{"compound": "quartz (SiO2)", "space_group": "P3221, trigonal", "system": "B–Cu complex (B_{Si}–Cu_{i}), charge +1, spin 1/2, about C1 symmetry, nucleus: Cu with 3 O at 1.84 to 2.00 Å and 1 B at 2.53 Å, part of the defect and with the most spin", "method": "DD-PBE0 on HSE06 geometries", "remark": "transition-metal guests' couplings missed their lab check; the orbital term is left out, and may be large", "axial hyperfine parameter b of copper-63 (A∥ = a_iso + 2b) [MHz]": -289}
{"compound": "zincite (ZnO)", "system": "Cu–H complex (Cu_{Zn}–H_{i}), charge +1, spin 1/2, about Cs symmetry, nucleus: Cu with 3 O at 1.84 to 1.90 Å and 1 H at 1.99 Å, part of the defect and with the most spin", "method": "r2SCAN on HSE06 geometries", "remark": "transition-metal guests' couplings missed their lab check; the orbital term is left out, and may be large", "axial hyperfine parameter b of copper-63 (A∥ = a_iso + 2b) [MHz]": -216}
{"compound": "beta-Ga2O3", "system": "Cu on the Ga site, charge -1, spin 1/2, on the Ga site with 6 O at a mean 2.00 Å, about C1 symmetry, nucleus: Cu with 6 O at 1.95 to 2.25 Å, part of the defect and with the most spin", "method": "DD-PBE0 on HSE06 geometries", "remark": "transition-metal guests' couplings missed their lab check; the orbital term is left out, and may be large", "axial hyperfine parameter b of copper-63 (A∥ = a_iso + 2b) [MHz]": 304}